Formula & Space group & Case & Method & log Dtr (or upper bound) for Ag in the ideal lattice at T = 600 K [log₁₀ of cm²/s] & log σ_ion (or upper bound) for Ag in the ideal lattice from DFT-corrected MLIP MD at T = 600 K [S/cm] & Ag diffusion activation energy Ea (pristine crystal, MD with a DFT-corrected MLIP) [eV] \\
\hline
AgSbO3 & Pn-3 & element: Ag, temperature: 600, vacancies: 0 & PET-MAD corrected by r2SCAN, by classical dynamics & -5.05 & -0.13 & 0.13 \\